Computed values

When a vacant sodium site in orthorhombic NaKTe [Pnma] is calculated with r2SCAN+rVV10 with HSE06 band edges (remark: further charges may be stable), the emission linewidth at 300 K for electron capture by the 0 charge state is 0.35 eV.
When a manganese-on-magnesium substitution in tetragonal ordered MgTe0.5Se0.5 [I-42d] is calculated with r2SCAN+rVV10 with HSE06 band edges (remark: further charges may be stable), the emission linewidth at 300 K for electron capture by the +1 charge state is 0.31 eV.
When an aluminum-on-tellurium substitution in orthorhombic TeO2 [Fdd2] is calculated with r2SCAN with HSE06 band edges (remark: further charges may be stable), the FWHM at 300 K of the luminescence from hole capture by a centre of charge -3 is 0.58 eV.
We ran r2SCAN with HSE06 band edges on Si on Sb's site in LaSbO4 [P21/c] (remark: further charges may be stable) and found that its emission linewidth at 300 K for electron capture by the 0 charge state is 0.85 eV.
We ran r2SCAN with HSE06 band edges on interstitial H in MgAs4 [P41212] and found that its FWHM at 300 K of the luminescence from hole capture by a centre of charge -1 is 0.35 eV.
When N on O's site in RbOH·H2O [Cmc21] (site 4a at 0 0.47 0.1) is calculated with r2SCAN with HSE06 band edges, the emission linewidth at 300 K for electron capture by the 0 charge state is 1.23 eV.
When a hydrogen interstitial defect in cubic diamond (C) is calculated with r2SCAN with HSE06 band edges, the emission linewidth at 300 K for electron capture by the +1 charge state is 1.12 eV.
We ran r2SCAN with HSE06 band edges on a zirconium antisite on the barium site in tetragonal Zr3Ba4O10 [I4/mmm] (4e site (0, 0, 0.3)) (remark: further charges may be stable) and found that its FWHM at 300 K of the luminescence from hole capture by a centre of charge 0 is 0.55 eV.
When Se on Sb's site in orthorhombic BiSbSe3 [Pnma] is calculated with r2SCAN+rVV10 with HSE06 band edges, the FWHM at 300 K of the luminescence from hole capture by a centre of charge 0 is 0.32 eV.
We ran r2SCAN+rVV10 with HSE06 band edges on interstitial Hg in MgHgSe2 [P3m1] (remark: further charges may be stable) and found that its FWHM at 300 K of the luminescence from hole capture by a centre of charge 0 is 0.33 eV.
When a thulium-on-magnesium substitution in monoclinic Mg3Se2S [Cc] (site 4a: 0 0.08 0) is calculated with r2SCAN+rVV10 with HSE06 band edges (remark: further charges may be stable), the FWHM at 300 K of the luminescence from hole capture by a centre of charge 0 is 0.52 eV.
When a hydrogen-on-oxygen substitution in B-Ta2O5 (8f lattice site located at 0.11, 0.45, 0.97) is calculated with DD-RSH-CAM (remark: further charges may be stable), the FWHM at 300 K of the luminescence from hole capture by a centre of charge 0 is 0.71 eV.